First-principles data

Fe₃Co₃Ni₂ (No. 166) / r2SCAN / calculated band gap: 0.00 eV
Ca₂PbGeTe₄ (No. 8) / HSE06 / calculated band gap: 1.47 eV